Task: estimate the r2SCAN result for the (010) surface plane of Hf2WIrO8 (Cmm2, #35) (10.2 Å thick).
Answer: E_surf 0.8 J/m^2

Q: What does PET-OMat-S (machine-learned potential) give for Al2GeS (I-42d)?
A: The c44 is 42.93 GPa, the Poisson's ratio (Hill) is 0.265, the longitudinal sound velocity v_l (polycrystalline) is 6.002 km s⁻¹, the v_t (polycrystal) is 3.392 km s⁻¹ and the Debye temperature from elastic constants is 398.6 K.